Simulation summary

At the r2SCAN+rVV10 level, InGa2UBr8 in P2/m shows a computed Eg^dir of 0.14 eV and a computed energy gap including spin-orbit interaction of 0.00 eV.